Simulation summary

monoclinic CoLi3Mn2O6 (#5) / DFT-r2SCAN / volumetric mass density: 4.50 g/cc / formation energy ΔEcp relative to the most competing phases: 43 meV per atom / E_coh per atom: 4.76 eV/atom
orthorhombic AsTeZr (#71) / DFT-r2SCAN / volumetric mass density: 6.74 g/cc / formation energy ΔEcp relative to the most competing phases: -4 meV per atom / E_coh per atom: 4.63 eV/atom / density of states at the Fermi level: 0.12 per eV per atom
monoclinic N6ScY5 (#12) / DFT-r2SCAN / volumetric mass density: 5.62 g/cc / formation energy ΔEcp relative to the most competing phases: 35 meV per atom / E_coh per atom: 6.41 eV/atom
orthorhombic AgNbRb2S4 (#70) / DFT-r2SCAN / volumetric mass density: 3.44 g/cc / formation energy ΔEcp relative to the most competing phases: -8 meV per atom / E_coh per atom: 4.03 eV/atom
hexagonal Rh2SmZn3 (#191) / r²SCAN+rVV10 / volumetric mass density: 9.22 g/cc / formation energy ΔEcp relative to the most competing phases: -1 meV per atom / density of states at the Fermi level: 0.53 per eV per atom
Ca2ScSbO6 (P21/c) / DFT-r2SCAN / volumetric mass density: 4.68 g/cc / formation energy ΔEcp relative to the most competing phases: -54 meV per atom / E_coh per atom: 5.74 eV/atom
tetragonal In6PtSr (#123) / r²SCAN+rVV10 / volumetric mass density: 7.92 g/cc / formation energy ΔEcp relative to the most competing phases: 6 meV per atom / E_coh per atom: 3.46 eV/atom / density of states at the Fermi level: 0.31 per eV per atom
rhombohedral ZnGa2O4 (zinc gallate) (#148) / DFT-r2SCAN / volumetric mass density: 4.86 g/cc / formation energy ΔEcp relative to the most competing phases: 54 meV per atom / E_coh per atom: 4.60 eV/atom [experiment: ZnGa2O4 (spinel, Fd-3m): density = 6.17 g/cm³ (single crystal)]